Formula  Symmetry  Theory  Result
NaRhF6  R-3  DFT-HSE06  calculated E_g^dir 2.04 eV
Ca2Ge  Pnma  DFT-r2SCAN  total magnetic moment per atom 0.0 μB/atom
lanthanum tantalum oxynitride perovskite  Imma  DFT-PBE  crystal density 9.05 g/cm³; decomposition energy ΔE_d (compound minus competing phases) -9 meV/atom; cohesive energy per atom 7.13 eV/atom
EuMoO3N  Cc  DFT-r2SCAN  total magnetic moment per atom 1.0 μB/atom